At the PBE level, wurtzite ZnS (P63mc) (-0.5% uniaxial strain along [0001]) shows a lowest ω_opt(Γ) (< 0 if imaginary) of 66.35 cm^-1, an average ε∞ of 5.843, a n∞ (orientational average) of 2.417 and an optical birefringence (extraordinary minus ordinary) of 0.019. Experimentally, unstrained ZnS (phase not stated) has an electronic permittivity of 5.1 (square of refractive index) and a refractive index of 2.36 (at 600 nm). Experimentally, unstrained ZnS (wurtzite, P63mc) has a size of the birefringence of 0.02. According to EAM (force field), B2 NiAl (Pm-3m) (+0.8% biaxial strain in the (111) plane) has a lowest ω_opt(Γ) (< 0 if imaginary) of 311.8 cm^-1. According to PBE, In2GaAs3 (Imm2) has a lowest ω_opt(Γ) (< 0 if imaginary) of 51.95 cm^-1. At the MACE-MPA-0 (machine-learned potential) level, MoNi3Ge2Si2 (Pm) shows a lowest ω_opt(Γ) (< 0 if imaginary) of 105.6 cm^-1. At the PET-OMat-S (machine-learned potential) level, ZrCrN2 (P-6m2) shows a lowest ω_opt(Γ) (< 0 if imaginary) of 106.1 cm^-1. According to rigid-ion Morse (force field), Zr4GeO10 (Immm) has a lowest ω_opt(Γ) (< 0 if imaginary) of -147.7 cm^-1. At the MACE-MPA-0 (machine-learned potential) level, ThB6 (Pm-3m) (+0.8% biaxial strain in the (001) plane) shows a lowest ω_opt(Γ) (< 0 if imaginary) of 108.3 cm^-1. According to PBE, Cs2NaPb3I9 (P-3m1) has a lowest ω_opt(Γ) (< 0 if imaginary) of -75.70 cm^-1. At the EAM (force field) level, Fe2Co3Pt7Cu2 (P4mm) shows a lowest ω_opt(Γ) (< 0 if imaginary) of 29.84 cm^-1. At the PET-OMat-S (machine-learned potential) level, WMoN2 (P-3m1) shows a lowest ω_opt(Γ) (< 0 if imaginary) of 130.5 cm^-1. At the PBEsol level, InGaTe2 (I4/mcm) (+1.6% uniaxial strain along [001]) shows a lowest ω_opt(Γ) (< 0 if imaginary) of -44.03 cm^-1. At the SevenNet-l3i5 (machine-learned potential) level, CoAgAl (F-43m) (remark: not the ground state) shows a lowest ω_opt(Γ) (< 0 if imaginary) of 154.3 cm^-1. At the MACE-MPA-0 (machine-learned potential) level, ZnIn2GeO6 (P-6m2) shows a lowest ω_opt(Γ) (< 0 if imaginary) of 58.77 cm^-1. According to PET-OMat-S (machine-learned potential), HgZnTe2 (P-4m2) (+3% biaxial strain in the (110) plane, other dimensions held) has a lowest ω_opt(Γ) (< 0 if imaginary) of 33.12 cm^-1. At the LDA level, Nb3Mo3Co7 (R3m) shows a lowest ω_opt(Γ) (< 0 if imaginary) of 95.01 cm^-1. According to PBE, Al3PAs2 (Imm2) (-1% uniaxial strain along [100]) has a lowest ω_opt(Γ) (< 0 if imaginary) of 94.80 cm^-1 and an average ε∞ of 9.039. According to PET-OMat-S (machine-learned potential), ZrTiO4 (P-4m2) (at 2.5 GPa) has a lowest ω_opt(Γ) (< 0 if imaginary) of -139.4 cm^-1. At the PBE level, YPdIn (F-43m) shows a lowest ω_opt(Γ) (< 0 if imaginary) of 108.1 cm^-1. At the PBE level, Ta3Mo3N4 (P4mm) (+1% uniaxial strain along [110]) shows a lowest ω_opt(Γ) (< 0 if imaginary) of 71.09 cm^-1. According to PET-OMat-S (machine-learned potential), 2H-CuAlO2 (P63/mmc) has a lowest ω_opt(Γ) (< 0 if imaginary) of 67.30 cm^-1. At the PET-MAD-S 1.6 (machine-learned potential) level, tetragonal WO3 (P4/nmm) shows a lowest ω_opt(Γ) (< 0 if imaginary) of -120.6 cm^-1. At the PET-OMAD-S+D3(BJ) (machine-learned potential) level, HgCdSe2 (P3m1) shows a lowest ω_opt(Γ) (< 0 if imaginary) of 18.35 cm^-1. According to PBE, WSnO4 (P4/mmm) has a lowest ω_opt(Γ) (< 0 if imaginary) of 127.4 cm^-1. At the PBE level, Sr2CaO3 (P-3m1) (+2.4% biaxial strain in the (0001) plane, other dimensions held) shows a lowest ω_opt(Γ) (< 0 if imaginary) of 86.10 cm^-1, an average ε∞ of 3.808, a n∞ (orientational average) of 1.951 and an optical birefringence (extraordinary minus ordinary) of -0.011. At the RPBE level, Cu2O (Pn-3m) (+2.4% biaxial strain in the (001) plane, other dimensions held) shows a lowest ω_opt(Γ) (< 0 if imaginary) of 64.40 cm^-1. At the SevenNet-0 (machine-learned potential) level, Hg2SnF6 (P-31m) shows a lowest ω_opt(Γ) (< 0 if imaginary) of -72.76 cm^-1. At the EAM (force field) level, WMo (Cmmm) (+1.6% uniaxial strain along [001]) shows a lowest ω_opt(Γ) (< 0 if imaginary) of 142.7 cm^-1. According to SevenNet-l3i5 (machine-learned potential), 3C-SiC (F-43m) (+3% uniaxial strain along [110], other dimensions held) has a lowest ω_opt(Γ) (< 0 if imaginary) of 650.1 cm^-1. According to PET-OMat-S+D3(BJ) (machine-learned potential), TaNb2P3 (Cm) has a lowest ω_opt(Γ) (< 0 if imaginary) of 115.4 cm^-1. At the PBEsol level, purple plague (AuAl2) (Fm-3m) shows a lowest ω_opt(Γ) (< 0 if imaginary) of 228.6 cm^-1. According to PET-OMat-S (machine-learned potential), SiGe (P-3m1) has a lowest ω_opt(Γ) (< 0 if imaginary) of 84.91 cm^-1. According to rev-vdW-DF2, PtTe2 (P-3m1) has a lowest ω_opt(Γ) (< 0 if imaginary) of 101.0 cm^-1.